DFT results

* substitutional niobium on the hafnium site in a monoclinic HfO₂(010) capacitor with two Mo(110) electrodes and 5.6 extra oxygen atoms per square nanometer, 10.5 angstrom from the electrode's outer atomic plane at interface no. 2, inside monoclinic HfO₂, bonding partners 7 O, 9.4×10¹³ per square centimetre: DFT-r2SCAN (remark: one site in one model) d_min of the Nb atom (bond to O) 2.000 Å